Simulation summary

Crystal, Case, Method, Remark, net Rh GPC at 100 °C [atoms/nm²], net Rh GPC at 200 °C [atoms/nm²], net Rh GPC at 300 °C [atoms/nm²], net Rh GPC at 400 °C [atoms/nm²]
"thermal ALD of Rh on Rh(211) from Rh(acac)(CO)2, then O2, then H2", "doses: 10 Pa for 2 s then 100 Pa for 10 s then 100 Pa for 10 s, with 5 s purges, acac: acetylacetonate", a mean-field microkinetic model on r2SCAN+rVV10//rev-vdW-DF2 (worse than guessing on published processes), "this model missed its lab check; every site acts as a step edge in the model; the precursor already loosens a ligand as it lands; the model has no sink for the precursor's carbon, so any that stays limits growth; saturation is unsure, as dense layers rebuild the surface; the slab's lower magnetic state isn't used; self-limited growth", 0.50, 3.7, 3.7, 4.0